| Crystal | Symmetry | Functional | Bulk elastic modulus [GPa] |
|---|---|---|---|
| CsPbBrCl2 perovskite | P4/mmm | LDA | 28 |
| GaAl5PSb3As2 | Pm | PET-OMat-S (machine-learned potential) | 57 |